Computed values

Ru [P6₃/mmc], F(off-centre, vacant Ru site)–S(Ru site) pair, 96-site cell, d_pair = 2.53 Å, site-to-site distance 2.71 Å, no host neighbors in common, CN(F–Ru) = 3 by r²SCAN → change in relaxation volume upon pair formation -0.1 Å³, largest displacement among the host lattice atoms 0.13 Å, q_Bader(F) -0.71 e, closest F-Ru contact 2.16 Å, F off-site displacement 0.89 Å, q_Bader(S) -0.50 e